Calculations on Ge1 Sn3 (C2/m, monoclinic) (under 2 GPa pressure) with LDA yield a density of states within about 0.2 eV of the Fermi level of 0.077 states/eV per atom. Calculations on Al2 O6 Sc1 Y1 (P-3m1, trigonal) with MACE-MPA-0+D3(BJ) (machine-learned potential) yield an energy of formation of -3.5 eV/atom. With PBEsol, we obtain for Al5 Ni1 (C2/m, monoclinic) a volume of 15 Å³/atom. With LAK, we obtain for Al2ZrO5 (Cmcm) (+2% biaxial strain in the (001) plane) a mean electron mass of 1.44 m_e. With PBEsol, we obtain for Ag1 Sb2 Sn2 (P-3m1, trigonal) (under 2 GPa pressure) a density of states within about 0.2 eV of the Fermi level of 0.500 states/eV per atom. Calculations on Co1 Te4 V1 (Cmmm, orthorhombic) with SevenNet-0 (machine-learned potential) yield an energy of formation of -0.2 eV/atom. With PBEsol, we obtain for WC3O8 (C2) a density of 5.223 g/cm³, a mean distance to the nearest neighbour of 1.433 Å, a lattice constant a of 5.528 Å, a lattice constant b of 6.017 Å, a lattice constant c of 6.651 Å and a β of the conventional cell of 90.87 °. Calculations on Ge1 Si1 (P6_3/mmc, hexagonal) with LDA yield an energy of formation of 0.3 eV/atom.